First-principles data

double perovskite Ba2NiMoO6 (space group Fm-3m) (temperature: 300) was studied in Boltzmann equation in r²SCAN+U, where its mean width of the phonons, as a share of their frequency, at 300 K by the Boltzmann equation in r2SCAN+U equals 1.49 % and its share of the lattice thermal conductivity that is tunnelling between modes at 300 K by the Boltzmann equation in r2SCAN+U equals 4.71 %. NiTi₂O₅ (nickel titanium oxide) (space group Cmcm) (temperature: 300, grain: 4) was studied in Boltzmann equation in r²SCAN+U, where its mean width of the phonons, as a share of their frequency, at 300 K by the Boltzmann equation in r2SCAN+U equals 3.03 % and its share of the lattice thermal conductivity that is tunnelling between modes at 300 K by the Boltzmann equation in r2SCAN+U equals 7.54 %. Within Boltzmann equation in r²SCAN+U, CuMo₂O₇ (copper molybdenum oxide) (space group P2/c) is found to have a mean width of the phonons, as a share of their frequency, at 300 K by the Boltzmann equation in r2SCAN+U of 15.13 %. Within Boltzmann equation in r²SCAN+U, La2CoO4 (space group P42/ncm) (temperature: 300) is found to have a mean width of the phonons, as a share of their frequency, at 300 K by the Boltzmann equation in r2SCAN+U of 5.26 % and a share of the lattice thermal conductivity that is tunnelling between modes at 300 K by the Boltzmann equation in r2SCAN+U of 25.13 %. Cu₂NiO₆Te (space group Ibca) (temperature: 300) was studied in Boltzmann equation in r²SCAN+U, where its mean width of the phonons, as a share of their frequency, at 300 K by the Boltzmann equation in r2SCAN+U equals 6.76 % and its share of the lattice thermal conductivity that is tunnelling between modes at 300 K by the Boltzmann equation in r2SCAN+U equals 43.43 %. Within Boltzmann equation in r²SCAN+U, Ca4Cu2O7 (space group P21/c) is found to have a mean width of the phonons, as a share of their frequency, at 300 K by the Boltzmann equation in r2SCAN+U of 12.92 %. Within Boltzmann equation in r²SCAN+U, Gd₂ZrO₅ (gadolinium zirconium oxide) (space group P2₁/c) (temperature: 300) is found to have a mean width of the phonons, as a share of their frequency, at 300 K by the Boltzmann equation in r2SCAN+U of 5.96 % and a share of the lattice thermal conductivity that is tunnelling between modes at 300 K by the Boltzmann equation in r2SCAN+U of 35.93 %. Within Boltzmann equation in r²SCAN+U, ZnNi₉O₁₀ (zinc nickel oxide) (space group P1̄) is found to have a mean width of the phonons, as a share of their frequency, at 300 K by the Boltzmann equation in r2SCAN+U of 1.71 %. Within Boltzmann equation in r²SCAN+U, Mg₃₀ZnMnO₃₂ (magnesium zinc manganese oxide) (space group P4/mmm) is found to have a mean width of the phonons, as a share of their frequency, at 300 K by the Boltzmann equation in r2SCAN+U of 0.87 %. Within Boltzmann equation in r²SCAN+U, Ca2VO3 (space group C2/m) (temperature: 300, grain: 20) is found to have a mean width of the phonons, as a share of their frequency, at 300 K by the Boltzmann equation in r2SCAN+U of 0.97 %. Within Boltzmann equation in r²SCAN+U, Ba₃Cu₂O₁₀PtY₂ (space group C2/m) (temperature: 300, grain: 50) is found to have a mean width of the phonons, as a share of their frequency, at 300 K by the Boltzmann equation in r2SCAN+U of 2.10 % and a share of the lattice thermal conductivity that is tunnelling between modes at 300 K by the Boltzmann equation in r2SCAN+U of 10.35 %. Mg₆ZnMnO₈ (magnesium zinc manganese oxide) (space group P4/mmm) was studied in Boltzmann equation in r²SCAN+U, where its mean width of the phonons, as a share of their frequency, at 300 K by the Boltzmann equation in r2SCAN+U equals 1.44 %. Mn₅Cr₄O₁₂ (manganese chromium oxide) (space group P1̄) was studied in Boltzmann equation in r²SCAN+U, where its mean width of the phonons, as a share of their frequency, at 300 K by the Boltzmann equation in r2SCAN+U equals 1.03 %. Within Boltzmann equation in r²SCAN+U, quadruple perovskite Cu₃Fe₄NdO₁₂ is found to have a mean width of the phonons, as a share of their frequency, at 300 K by the Boltzmann equation in r2SCAN+U of 1.52 %.